FeIr3Rh12 (P4/mmm), Ag substituting for Rh (site 1 of 5), 4.17% Ag
functional: DFT (PBEsol)
mean density of states in a window of roughly ±0.4 eV centred on E_F: 1.227 states/eV per atom
spin polarization near E_F: 1.22 %
M_tot per cell: 6.984 μB
maximum site-projected spin moment: 2.994 μB

Pd2Ni2GeSi (#99), neutral Ge-on-Pd antisite (next to 4 Ge, 4 Ni, 4 Pd and 1 Si), 24-atom cell
functional: r2SCAN meta-GGA
mean density of states in a window of roughly ±0.4 eV centred on E_F: 0.340 states/eV per atom

La6As2SeS3 (#12), neutral S vacancy (site 1 of 2), 36-atom cell
functional: MS-PBEl
mean density of states in a window of roughly ±0.4 eV centred on E_F: 0.483 states/eV per atom

SrCa4Au2 (#11)
functional: r2SCAN meta-GGA
mean density of states in a window of roughly ±0.4 eV centred on E_F: 0.783 states/eV per atom

Ti3C2Si (P63/mmc), Ge substituting for C, 1 in 16
functional: HSE06 hybrid DFT
mean density of states in a window of roughly ±0.4 eV centred on E_F: 0.259 states/eV per atom

PdNiGe (P4/nmm), Mg substituting for Pd, 1 in 8
functional: DFT-LDA
mean density of states in a window of roughly ±0.4 eV centred on E_F: 0.386 states/eV per atom

Ga2Al2N3P (#160)
functional: DFT-LDA
mean density of states in a window of roughly ±0.4 eV centred on E_F: 0.103 states/eV per atom

NbSn4S6Se4 (#156), P atom occupying a Se lattice site (site 3 of 4), 1 in 12
functional: HSE06+D3(BJ)
mean density of states in a window of roughly ±0.4 eV centred on E_F: 0.204 states/eV per atom

Ti6PtAu (#200), Pd atom occupying an Au lattice site, 1 in 4
functional: HSEsol
mean density of states in a window of roughly ±0.4 eV centred on E_F: 0.787 states/eV per atom

Yb2Ni12P7 (P-6), As substituting for P (3-fold site), 1 in 14
functional: HSE06 hybrid DFT
remark: doubtful: the average over energy may be far from the value at the Fermi level itself, and can even change the other way
mean density of states in a window of roughly ±0.4 eV centred on E_F: 0.407 states/eV per atom

TaCrGaC (#187)
functional: GAM
mean density of states in a window of roughly ±0.4 eV centred on E_F: 0.493 states/eV per atom
spin polarization near E_F: 24.27 %
maximum site-projected spin moment: 1.938 μB

Sr2Pd6BSi (#12), neutral O interstitial, 30-atom cell
functional: DFT (PBEsol)
mean density of states in a window of roughly ±0.4 eV centred on E_F: 0.363 states/eV per atom

Ga7AlN6As2 (#156)
functional: r2SCAN meta-GGA
mean density of states in a window of roughly ±0.4 eV centred on E_F: 0.089 states/eV per atom

Sr2PtZn7 (#115), neutral Pt-on-Zn antisite (site 1 of 5), 30-atom cell
functional: TASK
mean density of states in a window of roughly ±0.4 eV centred on E_F: 0.378 states/eV per atom

In6N2P3Sb (Pm)
functional: HISS
mean density of states in a window of roughly ±0.4 eV centred on E_F: 0.059 states/eV per atom

Y2MnPt3Ga4 (#115)
functional: DFT (PBEsol)
mean density of states in a window of roughly ±0.4 eV centred on E_F: 0.578 states/eV per atom
spin polarization near E_F: -10.51 %
maximum site-projected spin moment: 2.917 μB

Hf2ZrNb2S10 (#156), Bi atom occupying a Nb lattice site (site 1 of 2), 1 in 6
functional: vdW-DF2
mean density of states in a window of roughly ±0.4 eV centred on E_F: 0.366 states/eV per atom

MnCu3O4 (Fmmm)
functional: rMS-RPBEl
mean density of states in a window of roughly ±0.4 eV centred on E_F: 0.479 states/eV per atom
spin polarization near E_F: -14.44 %
maximum site-projected spin moment: 3.546 μB

MgSc2In (#63)
functional: SG4
mean density of states in a window of roughly ±0.4 eV centred on E_F: 0.809 states/eV per atom

D03 triiron aluminide, Ag atom occupying a Fe lattice site (next to 8 Fe), 1 in 24
functional: TASK
mean density of states in a window of roughly ±0.4 eV centred on E_F: 0.700 states/eV per atom
spin polarization near E_F: -60.16 %
maximum site-projected spin moment: 2.782 μB

BaGa (I4/mmm)
functional: PBEsol+D3(BJ)
remark: doubtful: the cells may differ in a second way, such as a distortion that only some of them made, so their differences needn't come from the stated change
mean density of states in a window of roughly ±0.4 eV centred on E_F: 0.733 states/eV per atom

V6WO12 (#148)
functional: DFT (PBEsol)
mean density of states in a window of roughly ±0.4 eV centred on E_F: 0.596 states/eV per atom
spin polarization near E_F: 81.85 %
G_VRH: 76.84 GPa
E_VRH: 207.0 GPa
C11: 305.7 GPa
C12: 195.8 GPa

Ti3Co2Pd2As4 (Pm), Au substituting for Pd (10-fold site), 1 in 6
functional: MS1
mean density of states in a window of roughly ±0.4 eV centred on E_F: 0.577 states/eV per atom

FeRh2S4 (#141), Ni atom occupying a Fe lattice site, 1 in 4
functional: HSE06 hybrid DFT
mean density of states in a window of roughly ±0.4 eV centred on E_F: 0.315 states/eV per atom